crystal  symmetry  system  method  computed band gap [eV]  observed
tetragonal aluminum selenide Al2Se5  I4/m, no. 87  +1% (001) biaxial strain  LDA  1.57  -
Ru2NiAl3  P4/mmm  -  vdW-DF  0.00  -
LaMoN3  Pmc21  +1.6% uniaxial strain along [010]  HSE06  1.80  -
monoclinic LaHTeSe  Pm, no. 6  -  r2SCAN+D3(BJ)  2.12  -
hexagonal HfSeTe  P6_3mc, no. 186  -  LDA  0.00  -
rock-salt YN  Fm-3m, no. 225  +1.5% (001) biaxial strain  HISS  1.56  unstrained YN (Fm-3m): band gap = 1.5 eV
cubic barium aluminum tantalum oxide Ba2AlTaO6  Fm-3m, no. 225  -  HSE06  4.78  -
monoclinic SrGeNb2O8  C2/m, no. 12  -3% (001) biaxial strain  SOGGA11-X  7.81  -
trigonal PbCsO6I  P312, no. 149  -  PBE0+SOC  3.93  -
InGaAlSb3  Cc  -  HSE06  1.05  -
Ti3Ir2Pd  P4/mmm  -  HSE06  0.00  -
rhombohedral PbCu2GeCl6  R-3, no. 148  -  evGW@r2SCAN  3.37  -